Cd6S5Se (space group P3m1) by PET-MAD-S 1.6 (machine-learned potential) (remark: without LO-TO splitting) → highest-frequency Γ mode without LO–TO splitting 298 cm-1
SrLaFe2O6 (space group P4/mmm), spins alternating (001) planes by GGA-PBEsol → atomic volume 11 Å³ per atom
ZrNbTi2Ge2Si6 (space group C2) by PET-OMat-S (machine-learned potential) → bulk elastic modulus 132 GPa
CaZrO2I2 (space group P4mm), at 0.5 GPa by PBE+D3(BJ) → electron effective mass 0.78 m0